Computed values

Crystal  System  Functional  Remark  Initial-state O 1s binding-energy shift (relative to its element's mean in the defect-free film) [eV]  Initial-state O 1s binding-energy shift (relative to the same atom without the defect) [eV]
amorphous InGaZnO$_4$ with a low mass density of 4.75 g cm⁻³  O atom (bonded to 1 In, 1 Ga and 1 Zn; to 2 In, 1 Ga and 1 Zn without the defect; 2.37 Å from the defect) at interstitial H (charge -1; as a hydroxyl; nearest metals In at 2.5 Å, Zn at 2.5 Å, In at 2.8 Å, Ga at 2.9 Å and In at 3.0 Å)  r2SCAN  not checked against measurements; a learned potential made the glass; metals trap two of the electrons, and in HSE06 such forms are almost never as stable as charge +1; without the cell's charged background, about 0.2 eV higher per unit of positive charge; with the core hole its sign may differ  -0.53  -0.49